First-principles data

compound; symmetry; theory; E_f [eV/atom]
tetragonal ScCrRh14; P4/mmm, #123; r²SCAN; -0.18